First-principles data

crystal & case & theory & remark & reaction enthalpy at 298 K [kJ/mol] \\
\hline
the gas-phase protolysis Ir(hfac)(CO)2 + CH3OH → Ir(CH3O)(CO)2 + Hhfac & Hhfac: hexafluoroacetylacetone (enol), hfac: hexafluoroacetylacetonate & PBE0-D3(BJ)//ωB97X-D3(BJ) & the same calculation in ωB97M-V missed its lab check on transition metals' reaction enthalpies & 140.0 \\
gas-phase ligand exchange Cu(dmap)2 + Zn(C2H5)2 → Cu(C2H5)(dmap) + Zn(C2H5)(dmap) & dmap: 1-dimethylamino-2-propoxide & r2SCAN-D4//ωB97X-D3(BJ) & not checked against measurements & 41.4 \\
insertion RuCl₄(g) + SiH₂(g) → Ru(SiH₂Cl)Cl₃(g) & - & PW6B95-D3(BJ)//ωB97X-D3(BJ) & the same calculation in ωB97M-V missed its lab check on transition metals' reaction enthalpies; a ground state's spin is unsure & -369.2 \\
AlH(CH₃)₂ + SiCl(CH₃)₃ → AlH(CH₃)Cl + Si(CH₃)₄ (gas-phase ligand exchange) & - & PW6B95-D3(BJ)//ωB97X-D3(BJ) & not checked against measurements & -55.1 \\
the gas-phase protolysis RhF6 + (CH3)3CNH2 → Rh((CH3)3CNH)F5 + HF & - & r2SCAN-D4//ωB97X-D3(BJ) & the same calculation in ωB97M-V missed its lab check on transition metals' reaction enthalpies; a species has a lower, rearranged form; a species is a high-lying quartet, not what would really form & -138.5 \\
gas-phase ligand exchange via proton transfer TaI₅ + HN(CH₃)₂ → Ta(N(CH₃)₂)I4 + HI & - & PW6B95-D3(BJ)//ωB97X-D3(BJ) & the same calculation in ωB97M-V missed its lab check on transition metals' reaction enthalpies & -3.6 \\
gas-phase protolysis SiCl(CH3)3 + CH3C(O)OH → SiCl(CH3)2(OC(CH3)(O)) + CH4 & - & PW6B95-D3(BJ)//ωB97X-D3(BJ) & - & -101.2 \\
protonolysis reaction TaBr₄Cl(g) + HCl(g) → TaBr₃Cl₂(g) + HBr(g) & - & PBE0-D3(BJ)//ωB97X-D3(BJ) & the same calculation in ωB97M-V missed its lab check on transition metals' reaction enthalpies & -1.8 \\